With LAK, we obtain for ordered Ge0.75Si0.25O2 (space group P2/m, #10) a m_h* (harmonic average over directions) of 1.314 m0.
With r2SCAN, we obtain for GaSc5N6 (space group Amm2, #38) (-1.5% biaxial (001) strain at constant perpendicular cell length) an average electron effective mass of 0.50 m0.
With PBE, we obtain for CoAg (space group P6_3/mmc, #194) (lattice fixed to that of CoPd) an average DOS within approximately ±0.2 eV of the Fermi level of 1.063 states/eV per atom, an average Fermi velocity of 3.129 10⁵ m/s, a spin polarization near the Fermi level of -72.81 % and a maximum site-projected spin moment of 1.698 Bohr magnetons.
Calculations on Hg3Zn2CdS3Se3 (space group P31m, #157) with r2SCAN yield a calculated band gap of 0.53 eV.
Calculations on WSSe (space group Cm, #8) (biaxially strained by +0.8% in the (100) plane) with PBE+D3(BJ) yield a volume of 18.9 Å³/atom.
With PBEsol, we obtain for Au6BSi2 (space group P-62m, #189) a calculated band gap of 0.00 eV.
Calculations on V2NbMoO8 (space group Pm, #6) with PBE yield a ΔH_f of -2.31 eV/atom.
With r2SCAN+rVV10, we obtain for SnGe4SeTe4 (space group Cm, #8) (biaxially strained by -1% in the (100) plane) (remark: doubtful) a m_h* (harmonic average over directions) of 0.162 m0.